Compound	Space group	Case	Functional	Remark	Result
monoclinic ordered Al2S2Te0.5Se0.5	No. 8	-	rev-vdW-DF2	-	directionally averaged hole effective mass (harmonic mean) 0.402 m_0
lithium niobite (LiNbO2)	-	ε_[11-20] = -3.6%, uniaxial	TASK	-	directionally averaged hole effective mass (harmonic mean) 0.700 m_0
rhombohedral ordered Mg0.6Hg0.4Se0.2Te0.8	No. 160	+2% (0001) biaxial strain, out-of-plane dimension fixed	r²SCAN	-	directionally averaged hole effective mass (harmonic mean) 0.208 m_0; energy difference ΔE with respect to the unstrained lattice 7.539 meV per atom; direction-averaged in-plane stress σ_ip (positive for tension) 1.770 GPa
monoclinic C22H12S2	No. 4	+3% shear deformation between [010] and [100]	r2SCAN+D3(BJ)	doubtful: the cells may differ in a second way, such as a distortion that only some of them made, so their differences needn't come from the stated change	directionally averaged hole effective mass (harmonic mean) 1.585 m_0